First-principles data

uncovered W(110) vs. NH2/NH-terminated amorphous Si3N4 (4.3 and 4.3 per nm² respectively), initial uptake of Mo(CO)6 after the inhibitor 2,2,6,6-tetramethyl-3,5-heptanedione (enol) (100 Pa; a layer with a one-molecule gap in each cell wherever it stays), precursor gas at 10 Pa | transition-state theory on optB88-vdW//r2SCAN+rVV10 (no better than guessing on published processes) (remark: r2SCAN+rVV10 missed its lab check on sticking probabilities; first steps on ideal surfaces, not a film's selectivity; one patch of a glass that a learned potential made; the slab has a lower form; this approach missed its lab check on selectivity; uptake on W(110) may be too high) | log10 of the uptake rate on W(110) over that on Si3N4 (150 °C): 9.7 | log10 of the uptake rate on W(110) over that on Si3N4 (250 °C): 8.7 | log10 of the uptake rate on W(110) over that on Si3N4 (350 °C): 8.0